ZrOTe (0 0 1) in #129 | band alignment in G0W0 (on r2SCAN's bands) | IP (G0W0, most stable surface): 6.12 eV | E_vac − E_CBM (G_0W_0): 4.61 eV
Cd₄HgTe₅ (112̄0) in #160 | band alignment in G0W0 (on r2SCAN's bands) | IP (G0W0, most stable surface): 6.05 eV | E_vac − E_CBM (G_0W_0): 4.95 eV
Li2HgSiO4 in Pmn21, (010) surface | band alignment in G0W0 (on r2SCAN's bands) | IP (G0W0, most stable surface): 7.39 eV | electron affinity χ of the lowest-energy surface from G_0W_0: 3.61 eV
AlGa₂AsTe₃ (0 0 1) in #8 | band alignment in G0W0 (on r2SCAN's bands) (remark: from the mean of two faces 0.5 eV apart) | IP (G0W0, most stable surface): 5.62 eV | electron affinity χ of the lowest-energy surface from G_0W_0: 4.50 eV
Ca₄DyO₁₀B₃ (0 1 0) in #8 | band alignment in G0W0 (on r2SCAN's bands) (remark: from the mean of two faces 0.7 eV apart; a learned potential puts a cut that couldn't be used 0.32 J/m² lower; 4f levels left out) | IP (G0W0, most stable surface): 7.90 eV | electron affinity χ of the lowest-energy surface from G_0W_0: 0.47 eV
Al₂RaO₄ (0001) in #182 | band alignment in G0W0 (on r2SCAN's bands) (remark: from the mean of two faces 1.3 eV apart) | IP (G0W0, most stable surface): 7.51 eV | E_vac − E_CBM (G_0W_0): 1.02 eV
Ga₄SiC₄ (101̄0) in #186 | band alignment in G0W0 (on r2SCAN's bands) (remark: a learned potential puts a cut that couldn't be used 1.02 J/m² lower) | IP (G0W0, most stable surface): 4.97 eV | E_vac − E_CBM (G_0W_0): 3.33 eV
Tl2Pt2O7 in Fd-3m, (110) surface | band alignment in G0W0 (on r2SCAN's bands) | IP (G0W0, most stable surface): 6.81 eV | E_vac − E_CBM (G_0W_0): 5.11 eV
Sc4C3 in I-43d, (100) surface | band alignment in G0W0 (on r2SCAN's bands) | IP (G0W0, most stable surface): 3.39 eV | E_vac − E_CBM (G_0W_0): 2.40 eV
ZrHf₃O₈ (1 0 1̄) in #1 | band alignment in G0W0 (on r2SCAN's bands) | IP (G0W0, most stable surface): 7.43 eV | electron affinity χ of the lowest-energy surface from G_0W_0: 1.21 eV
Y3InO6 in Ia-3, (111) surface | band alignment in G0W0 (on r2SCAN's bands) | IP (G0W0, most stable surface): 7.60 eV | electron affinity χ of the lowest-energy surface from G_0W_0: 3.07 eV
Sm3GaO6 in Cmc21, (110) surface | band alignment in G0W0 (on r2SCAN's bands) (remark: 4f levels left out) | IP (G0W0, most stable surface): 6.60 eV | E_vac − E_CBM (G_0W_0): 0.74 eV
Ba(IO₃)₂·H₂O (2 0 1̄) in #15 | band alignment in G0W0 (on r2SCAN's bands) | IP (G0W0, most stable surface): 8.64 eV | electron affinity χ of the lowest-energy surface from G_0W_0: 2.36 eV
Y3AlO6 in Cmc21, (110) surface | band alignment in G0W0 (on r2SCAN's bands) | IP (G0W0, most stable surface): 6.81 eV | electron affinity χ of the lowest-energy surface from G_0W_0: 0.04 eV
MgCd2ZnTe4 in I-4, (110) surface | band alignment in G0W0 (on r2SCAN's bands) | IP (G0W0, most stable surface): 6.55 eV | E_vac − E_CBM (G_0W_0): 4.04 eV
Sc₂Ge₂O₇ (2 1 1) in #227 | band alignment in G0W0 (on r2SCAN's bands) (remark: a learned potential puts a cut that couldn't be used 0.50 J/m² lower) | IP (G0W0, most stable surface): 8.83 eV | E_vac − E_CBM (G_0W_0): 2.37 eV